Computed values

Formula  Space group  System  Method  Remark  Result  expt.
Au (001) surface  I4/mmm  film 10.1 angstroms in thickness  DFT-PBE  -  work function 4.84 eV  Au (fcc, Fm-3m): work function 5.47 eV (single crystal, (001) face)
orthorhombic tridymite (SiO2)  C2221  (110) face, film 13.2 angstroms in thickness  WC  doubtful: it includes the strain energy of another functional's geometry  surface energy 1.79 J/m²  SiO2 (phase not stated): mean surface energy 0.287 J/m²
ZrSiO4  -  (001) thin film, ~8 Å thick  HSE06@PBE  -  electron affinity 2.46 eV  -
BaTe  -  (110) film, about 10 Å thick, with Pb for the outermost Ba  DFT (LDA)  -  calculated band gap 0.73 eV  -
Pb2Mo (0001) surface  P6422  film 10.1 angstroms in thickness  EAM (force field)  -  surface energy -0.29 J/m²  -
cubic ScN  -  -  DFT (LDA)  -  density of states within about 0.2 eV of the Fermi level 0.030 states/eV per atom  -
δ-TiH2 (111) surface  Fm-3m  film 12.8 angstroms in thickness  DFT (r2SCAN)  doubtful: it includes the strain energy of another functional's geometry  surface energy 1.38 J/m²  -
alpha-Ta  -  -  DFT (LDA)  -  density of states within about 0.2 eV of the Fermi level 1.325 states/eV per atom; mean Fermi velocity 6.101 10⁵ m/s  -